DFT-LDA gives Ga2NAs (R3m) an electronic DOS in a window of about ±0.2 eV centered on the Fermi energy of 0.122 states/eV per atom. HSE06 hybrid DFT gives the TiHf2N3(1 0 0) surface (P21/m) (10.8 Å film) an electronic DOS in a window of about ±0.2 eV centered on the Fermi energy of 0.284 states/eV per atom. MS0 predicts that Pb(Si) (next to 4 Mn and 1 Si) in FeMnSi4 (P4/mmm) (1 in 36) has an electronic DOS in a window of about ±0.4 eV centered on the Fermi energy of 0.218 states/eV per atom, an electron spin polarization in an energy window around EF of 18.91 % and a maximum local spin moment of 1.088 Bohr magnetons. DFT-LDA predicts that aluminum niobate (AlNbO4) (I41md) has a computed VBM–CBM gap of 2.0 eV. GGA-PBEsol gives Al substituting for Sn in α-Sn (Fd-3m) (12.5% Al) an electronic DOS in a window of about ±0.4 eV centered on the Fermi energy of 0.381 states/eV per atom. BEEF-vdW gives the SnInY4C2(11-20) surface (P-6m2) (8.9 Å film) (remark: doubtful) an electronic DOS in a window of about ±0.2 eV centered on the Fermi energy of 0.562 states/eV per atom. GGA-PBEsol gives the ZnNbTi2(1 0 0) surface (I4/mmm) (3.9 Å film) a surface energy σ of 1.9 J/m^2. r²SCAN+SOC gives the SnAu2Sb(11-20) surface (R-3m) (8.1 Å film) a work function φ of 4.6 eV.